compound  system  method  remark  core-level Mo 3d5/2 binding energy (from the Fermi level, calibrated to one measured line) [eV]  core-level Mo 3d5/2 binding-energy shift (relative to the substrate's own line) [eV]
clean Mo(110)  surface Mo atom (bonded to H and 10 Mo; 0.1 Å above the adsorbate-free surface's top heavy atom) beside intact adsorbed (3-aminopropyl)triethoxysilane, coverage = 0.65/nm2  PBEsol ΔSCF on r2SCAN+rVV10 geometries  its lab check passed, but had no case like this  227.68  -0.22